BeLi2GeS4 (I-4, No. 82); DD-r2SCANH with spin-orbit coupling; E_g^dir − E_g (DD-r2SCANH): 0.32 eV
GaZn2CuS4 (I-4, No. 82); DD-r2SCANH with spin-orbit coupling; E_g^dir − E_g (DD-r2SCANH): 0.00 eV
TiZn2GeN4 (Pc, No. 7); DD-r2SCANH with spin-orbit coupling; E_g^dir − E_g (DD-r2SCANH): 0.03 eV
Ca2Mg(CO3)3 (Cc); DD-r2SCANH; E_g^dir − E_g (DD-r2SCANH): 0.01 eV
Hf2KCs3O6 (Pmc2_1, No. 26); DD-r2SCANH with spin-orbit coupling; E_g^dir − E_g (DD-r2SCANH): 0.00 eV
ScAlO3 (R3m); DD-r2SCANH; E_g^dir − E_g (DD-r2SCANH): 0.43 eV
Al2H3F3 (R32, No. 155); DD-r2SCANH; E_g^dir − E_g (DD-r2SCANH): 0.05 eV
Y2Ba2O5 (C2/m, No. 12); DD-r2SCANH with spin-orbit coupling; E_g^dir − E_g (DD-r2SCANH): 0.17 eV
LaKP2Se6 (P2_1/c, No. 14); DD-r2SCANH with spin-orbit coupling; E_g^dir − E_g (DD-r2SCANH): 0.01 eV
B1 magnesium selenide; DD-r2SCANH with spin-orbit coupling; E_g^dir − E_g (DD-r2SCANH): 0.98 eV
scandium sesquioxide (Sc2O3) (R-3c, No. 167); DD-r2SCANH; E_g^dir − E_g (DD-r2SCANH): 0.16 eV
tetraarsenic trisulfide (As4S3) (P2_1/m, No. 11); DD-r2SCANH with spin-orbit coupling; E_g^dir − E_g (DD-r2SCANH): 0.14 eV
calcium metatantalate (CaTa2O6) (P4_2/mnm, No. 136); DD-r2SCANH with spin-orbit coupling; E_g^dir − E_g (DD-r2SCANH): 0.00 eV
aluminium trifluoride (AlF3) (P6_322, No. 182); DD-r2SCANH; E_g^dir − E_g (DD-r2SCANH): 0.01 eV
SiB4O8 (I-4, No. 82); DD-r2SCANH; E_g^dir − E_g (DD-r2SCANH): 0.29 eV
KSi3As3 (Cmc2_1, No. 36); DD-r2SCANH with spin-orbit coupling; E_g^dir − E_g (DD-r2SCANH): 0.04 eV
Nb4BeLi2O8 (R-3m, No. 166); DD-r2SCANH with spin-orbit coupling; E_g^dir − E_g (DD-r2SCANH): 0.00 eV
magnesium monosulfide (MgS) (F-43m, No. 216); DD-r2SCANH; E_g^dir − E_g (DD-r2SCANH): 0.00 eV
cinnabar-type HgSe (P3221); DD-r2SCANH with spin-orbit coupling; E_g^dir − E_g (DD-r2SCANH): 0.00 eV
calcite-type scandium orthoborate; DD-r2SCANH; E_g^dir − E_g (DD-r2SCANH): 0.00 eV
MgNaRbCl4 (Pnma, No. 62); DD-r2SCANH with spin-orbit coupling; E_g^dir − E_g (DD-r2SCANH): 0.02 eV
HgCs2SiTe4 (C2, No. 5); DD-r2SCANH with spin-orbit coupling; E_g^dir − E_g (DD-r2SCANH): 0.27 eV
FeZrPo (F-43m, No. 216); DD-r2SCANH with spin-orbit coupling; E_g^dir − E_g (DD-r2SCANH): 0.62 eV
Bi3NbO7 (P-1); DD-r2SCANH with spin-orbit coupling; E_g^dir − E_g (DD-r2SCANH): 0.15 eV
calcium silicon nitride (CaSiN2) (I-42d, No. 122); DD-r2SCANH; E_g^dir − E_g (DD-r2SCANH): 0.16 eV
ZrGeO4 (I41/amd); DD-r2SCANH with spin-orbit coupling; E_g^dir − E_g (DD-r2SCANH): 0.00 eV
wurtzite lithium bromide; DD-r2SCANH with spin-orbit coupling; E_g^dir − E_g (DD-r2SCANH): 0.00 eV
SnSrCs2O3 (P2_1/m, No. 11); DD-r2SCANH with spin-orbit coupling; E_g^dir − E_g (DD-r2SCANH): 0.03 eV
InPSe2S2 (P1, No. 1); DD-r2SCANH with spin-orbit coupling; E_g^dir − E_g (DD-r2SCANH): 0.24 eV
KVMoO6 (Cc); DD-r2SCANH with spin-orbit coupling; E_g^dir − E_g (DD-r2SCANH): 0.05 eV
zinc blende aluminium antimonide; DD-r2SCANH with spin-orbit coupling; E_g^dir − E_g (DD-r2SCANH): 0.65 eV
Ruddlesden–Popper Sr3Ti2O7 (I4/mmm); DD-r2SCANH with spin-orbit coupling; E_g^dir − E_g (DD-r2SCANH): 0.26 eV